Calculated properties

- 4H-tin(IV) sulfide (space group P6₃mc, #186), +2.25% shear strain between [1-100] and [11-20]: r²SCAN+D3(BJ)-ATM energy relative to the unstrained cell 1.815 meV/atom, shear stress 1.111 GPa
- polar orthorhombic hafnia (space group Pca2₁, #29), -3% uniaxial strain along [010], other dimensions held: vdW-DF energy relative to the unstrained cell 12.14 meV/atom, uniaxial stress, positive in tension -11.01 GPa
- Sr₄GeTeI₂ (space group P2/m, #10), -1.5% uniaxial strain along [100]: rev-vdW-DF2 energy relative to the unstrained cell 1.028 meV/atom, uniaxial stress, positive in tension -0.568 GPa
- Zn₄OTe₃ (space group P4̄3m, #215), +3% biaxial strain in the (001) plane: PBEsol energy relative to the unstrained cell 7.390 meV/atom, mean in-plane stress, positive in tension 1.794 GPa
- monoclinic silver(I) carbonate, +2.25% shear strain between [001] and [010]: r2SCAN energy relative to the unstrained cell 0.499 meV/atom, shear stress 0.568 GPa
- CaIn2PbBr6 (space group R3), +3% uniaxial strain along [0001]: PBEsol energy relative to the unstrained cell 0.863 meV/atom, uniaxial stress, positive in tension 0.266 GPa
- RuNi3Si8 (space group Pm-3m), +0.8% biaxial strain in the (001) plane: GFN1-xTB (tight binding) energy relative to the unstrained cell 0.127 meV/atom, mean in-plane stress, positive in tension 0.189 GPa
- columbite titania, +5.4% shear strain between [001] and [100]: mBEEF energy relative to the unstrained cell 13.01 meV/atom, shear stress 7.415 GPa
- CdZnTe₂ (space group Pmm2, #25), +2% biaxial strain in the (001) plane: PET-OMat-S (machine-learned potential) energy relative to the unstrained cell 3.549 meV/atom, mean in-plane stress, positive in tension 0.857 GPa
- SnGe₄C (space group I4̄m2, #119), +1.5% biaxial strain in the (001) plane: r2SCAN energy relative to the unstrained cell 3.744 meV/atom, mean in-plane stress, positive in tension 1.977 GPa
- SnGe₅N₈ (space group F4̄3m, #216), -0.8% biaxial strain in the (001) plane: r2SCAN energy relative to the unstrained cell 1.501 meV/atom, mean in-plane stress, positive in tension -2.901 GPa
- zinc aluminate spinel (space group Fd3̄m, #227), -3% biaxial strain in the (110) plane: PET-MAD-S 1.6 (machine-learned potential) energy relative to the unstrained cell 22.08 meV/atom, mean in-plane stress, positive in tension -12.84 GPa
- NiCu2In4 (space group R-3m), +2% biaxial strain in the (0001) plane: r2SCAN (remark: doubtful) energy relative to the unstrained cell 4.308 meV/atom
- K₃RbGe₂As₄ (space group Cm, #8), -1% uniaxial strain along [100]: r2SCAN energy relative to the unstrained cell 0.324 meV/atom, uniaxial stress, positive in tension -0.324 GPa
- h-boron nitride, +4.5% shear strain between [1-100] and [0001]: r²SCAN+rVV10 energy relative to the unstrained cell 0.333 meV/atom, shear stress 0.271 GPa
- akimotoite (magnesium metasilicate), +4.5% uniaxial strain along [0001], other dimensions held: rigid-ion Morse (force field) energy relative to the unstrained cell 19.17 meV/atom, uniaxial stress, positive in tension 14.15 GPa
- Ga₃B₄P₇ (space group I4̄m2, #119), -3% biaxial strain in the (100) plane: MACE-MPA-0 (machine-learned potential) energy relative to the unstrained cell 18.44 meV/atom, mean in-plane stress, positive in tension -6.710 GPa
- RbK₂NaBr₄ (space group P2/m, #10), +1.5% biaxial strain in the (001) plane: optPBE-vdW energy relative to the unstrained cell 0.903 meV/atom, mean in-plane stress, positive in tension 0.316 GPa
- Zn₂STe (space group P3m1, #156), +3% uniaxial strain along [0001]: PET-OMat-S (machine-learned potential) energy relative to the unstrained cell 6.218 meV/atom, uniaxial stress, positive in tension 2.769 GPa
- HfTa₂WO₁₀ (space group P4mm, #99), +5.4% shear strain between [110] and [001]: r²SCAN+SOC energy relative to the unstrained cell 2.770 meV/atom, shear stress 1.297 GPa
- HfZrS₄ (space group C2/m, #12), -3% uniaxial strain along [010]: PET-MAD-S 1.6+D3(BJ) (machine-learned potential) energy relative to the unstrained cell 8.959 meV/atom, uniaxial stress, positive in tension -4.171 GPa
- Hf₂Ge (space group I4/mcm, #140), +4.5% uniaxial strain along [100]: r²SCAN+SOC energy relative to the unstrained cell 26.00 meV/atom, uniaxial stress, positive in tension 9.453 GPa
- Na2PbI4 (space group Cmmm), +1.2% biaxial strain in the (001) plane: r2SCAN energy relative to the unstrained cell 0.781 meV/atom, mean in-plane stress, positive in tension 0.261 GPa
- ScGa₂AlN₄ (space group P3m1, #156), -1.5% biaxial strain in the (0001) plane: OFR2 energy relative to the unstrained cell 6.728 meV/atom, mean in-plane stress, positive in tension -5.613 GPa